DFT results

Compound & System & Method & Remark & Electron potential energy in vacuum outside the positive polar surface minus that outside the negative one [eV] \\
\hline
Pca2_1 ZrO2 (001) slab in vacuum (3 cation layers) & polar axis c, with 1 × (OH⁻ added on the positive face and H⁺ added on the negative face) per 27 Å² cell & PBEsol on r²SCAN+rVV10 geometries & not checked against measurements; sensitive to the arrangement of H & -0.19 \\
Pca2_1 Hf0.5Zr0.5O2 (011) slab in vacuum (8 cation layers) & polar axis c, Hf and Zr in alternate planes, with 2 H2O taken up on each face per 37 Å² cell & r²SCAN on r²SCAN+rVV10 geometries & not checked against measurements; it may have no barrier to the lower form; sensitive to the arrangement of H; only metastable & -2.14 \\
self-supporting (011)-cut sheet of orthorhombic HfO2 (polar space group Pmn2_1, No. 31) made up of 5 layers of cations & indexed on a 3.4 × 5.1 × 3.8 Å cell, with 1 × (OH⁻ added on the positive face and H⁺ added on the negative face) per 43 Å² cell, faces named by its polarization as cut & PBEsol on r²SCAN+rVV10 geometries & not checked against measurements; the film left that phase as it relaxed, and what it became depends on the search; sensitive to the arrangement of H & -1.07 \\
a free-standing (0001) film of 10 cation layers cut from wurtzite (P63mc) ZnO & bare & r²SCAN on r²SCAN+rVV10 geometries & not checked against measurements; the relaxation didn't fully converge; unsure, as the film's gap is nearly or fully closed in r2SCAN+rVV10 & -3.95 \\
(0001) slab in vacuum with 2 cation layers cleaved from bulk wurtzite GaN (space group P6_3mc) & 2×2 cell, with 3 × (F⁻ added on the positive face and H⁺ added on the negative face) per 35 Å² cell & r²SCAN on r²SCAN+rVV10 geometries & not checked against measurements; sensitive to the arrangement of H & 2.94 \\
(0001) slab in vacuum with 4 cation layers cleaved from bulk wurtzite AlN (space group P6_3mc) & 2×2 cell, with 3 × (OH⁻ added on the positive face and H⁺ added on the negative face) per 33 Å² cell & r²SCAN+rVV10 & not checked against measurements; sensitive to the arrangement of H & 1.23 \\